Computed values

crystal	space group	functional	remark	result
orthorhombic LuMn<sub>2</sub>	Cmcm, No. 63	r2SCAN	-	density 8.63 g/cm^3; decomposition energy (negative if stable) 15 meV per atom; cohesive energy E<sub>c</sub> 3.70 eV/atom; DOS at the Fermi level 0.72 per eV per atom
TmRuPO	P4/nmm	HSE06	4f levels left out	calculated E<sub>g</sub> 0.00 eV